Calculated properties

## HgPb2Br4 (space group C2/m, monoclinic), (001) slab, 7.2 Å slab
PET-MAD-S 1.6 (machine-learned potential) results
surface energy σ: 0.2 J/m²

## IrCoCuAl (space group F-43m, cubic), (110) slab, 6.2 Å slab
HSE03 results
remark: doubtful: it includes the strain energy of another functional's geometry
surface energy σ: 1.8 J/m²

## WCrB (space group Immm, orthorhombic), (100) slab, 6.1 Å slab
HSE06 results
remark: doubtful: it includes the strain energy of another functional's geometry
surface energy σ: 4.4 J/m²

## NiSi2P3 (space group Imm2, orthorhombic), (100) slab, 7.0 Å slab
PBEsol results
surface energy σ: 1.0 J/m²

## Ta5Co (space group Cmmm), (100) surface, 9.1 Å film
PET-OMat-S (machine-learned potential) results
surface energy σ: 2.2 J/m²

## BaAg2 (space group P6/mmm), (11-20) surface, 9.6 Å film
HSE06 results
remark: doubtful: it includes the strain energy of another functional's geometry
surface energy σ: 0.6 J/m²

## Au3Sb2 (space group Ibam), (010) surface, 5.7 Å film
PBEsol results
surface energy σ: 0.6 J/m²

## ordered Hg0.5Zn0.5S (space group R3m, rhombohedral), (11-20) slab, 7.9 Å slab
HSE06 results
surface energy σ: 0.2 J/m²

## Cs2AgCl (space group Cmcm), (001) surface, 19.5 Å film
r2SCAN+D3(BJ)-ATM+SOC results
remark: doubtful: it includes the strain energy of another functional's geometry
surface energy σ: 0.2 J/m²

## CsMnInCl6 (space group P312, trigonal), (11-20) slab, 13.1 Å slab
PBEsol results
surface energy σ: 0.1 J/m²

## Fe4Pt (space group I4/m, tetragonal), (110) slab, 9.2 Å slab
HSE06 results
remark: doubtful: it includes the strain energy of another functional's geometry
surface energy σ: 2.2 J/m²

## Hf2ZnN (space group R-3m, rhombohedral), (11-20) slab, 9.6 Å slab
MACE-MPA-0 (machine-learned potential) results
surface energy σ: 1.8 J/m²

## V5MnFe4 (space group P4/mmm, tetragonal), (110) slab, 4.0 Å slab
SevenNet-0 (machine-learned potential) results
surface energy σ: 2.4 J/m²

## LuFe2Si2 (space group I4/mmm, tetragonal), (100) slab, 3.9 Å slab
HSE12s results
remark: doubtful: it includes the strain energy of another functional's geometry
surface energy σ: 0.4 J/m²

## TiAl5 (space group C2/m, monoclinic), (100) slab, 11.7 Å slab
EAM (force field) results
surface energy σ: 0.8 J/m²

## Pt8Al (space group I4/mmm, tetragonal), (100) slab, 12.4 Å slab
PBEsol results
surface energy σ: 2.4 J/m²

## Mo2IrCo (space group P4/mmm, tetragonal), (110) slab, 5.7 Å slab
HSE06 results
remark: doubtful: it includes the strain energy of another functional's geometry
surface energy σ: 3.5 J/m²

## Ti2TaZn6 (space group P6/mmm, hexagonal), (10-10) slab, 6.3 Å slab
PET-MAD-S 1.6 (machine-learned potential) results
surface energy σ: 1.7 J/m²

## La3Ag3In (space group P-1), (010) surface, 11.2 Å film
PBEsol results
surface energy σ: 0.8 J/m²

## CaGa4 (space group I4/mmm, tetragonal), (100) slab, 6.5 Å slab
LDA results
remark: doubtful: it includes the strain energy of another functional's geometry
surface energy σ: 0.9 J/m²

## Au8AgZn6 (space group R-3, rhombohedral), (10-11) slab, 11.9 Å slab
r2SCAN+SOC results
remark: doubtful: it includes the strain energy of another functional's geometry
surface energy σ: 0.7 J/m²

## ScZr2Ni2 (space group P4/mbm), (101) surface, 10.4 Å film
MACE-MPA-0 (machine-learned potential) results
surface energy σ: 1.6 J/m²

## V8N (space group P42/mnm, tetragonal), (100) slab, 4.3 Å slab
SevenNet-l3i5 (machine-learned potential) results
surface energy σ: 2.3 J/m²

## YScIr (space group Pnma, orthorhombic), (001) slab, 17.1 Å slab
vdW-DF-C09 results
remark: doubtful: it includes the strain energy of another functional's geometry
surface energy σ: 1.6 J/m²